According to DFT (PBEsol), CaMn3SiGe3O12 (R-3) (remark: not the ground state) has a bulk modulus of 205 GPa.
According to DFT (PBEsol), Zn5CdS2Se4 (P1) has a harmonic average of the effective mass of holes over crystal directions of 0.252 m_e.
According to r2SCAN meta-GGA, Ti3Cr2 (R-3m) has an atomic volume of 15 A^3/atom.
According to r2SCAN meta-GGA, Zr2TiS6 (P-31m) (remark: doubtful: it includes the strain energy of another functional's geometry) has a formation energy per atom of -1.7 eV/atom.
At the HSE06 hybrid DFT level, HfZr2Ni4Ge4 (Immm) shows an atomic volume of 15 A^3/atom.
According to DFT-LDA, CaAlBSnO6 (R3) has a calculated band gap of 2.9 eV.
At the DFT (PBEsol) level, Pd6CoPtNi4 (Amm2) shows a theoretical density of 11.97 g/cm³, an average distance from each atom to its closest neighbor of 2.596 Å, a lattice parameter a of 2.682 Å, a lattice parameter b of 5.327 Å, a lattice parameter c of 21.90 Å and a Pd-site bond length averaged over the 12 nearest neighbours of 2.643 Å.
At the PET-OMat-S (machine-learned potential) level, NiAg2Cu2Al5 (Cm) shows a wavenumber of the lowest-lying optical phonon at the Brillouin zone centre (negative if imaginary) of 74.92 cm^-1.
At the r2SCAN meta-GGA level, Ti2CN (C2/m) shows a shortest C–neighbor distance in the first coordination shell of 2.127 Å and a longest C–X distance (X = first-shell neighbor) of 2.149 Å.
At the SevenNet-l3i5 (machine-learned potential) level, TiIrO4 (Cmmm) shows an atomic volume of 11 A^3/atom.
At the HSE06 hybrid DFT level, In4Ga2AlAs7 (C2) (-1.6% biaxial strain in the (001) plane) shows a calculated band gap of 1.0 eV.
At the DFT (PBEsol) level, Fe3Co4 (R3) shows a near-EF spin polarization of -34.40 % and a maximum local spin moment of 2.490 μ_B.
According to HSEsol, Ti4Ni2Si3Ge (Amm2) (on the lattice of Ti4Pd2Si3Ge) has a calculated band gap of 0.0 eV.
According to rev-vdW-DF2, TiPt2Al (P4/mmm) (-3% biaxial strain in the (001) plane) has an atomic volume of 14 A^3/atom.
At the r2SCAN meta-GGA level, Lu3ZrAs4 (Cmmm) shows an electronic density of states near the Fermi level (within about 0.2 eV) of 0.223 states/eV per atom, a G_VRH of 68.14 GPa, a Hill-averaged Young's modulus of 165.4 GPa, a Poisson's ratio (Voigt–Reuss–Hill average) of 0.214, a longitudinal sound velocity vl (polycrystalline) of 4.656 km/s and an aggregate shear-wave velocity VS of 2.810 km/s.
At the HISS level, C4H10Cl2N10Zn (C2/c) (at 4 GPa) shows a calculated band gap of 6.3 eV.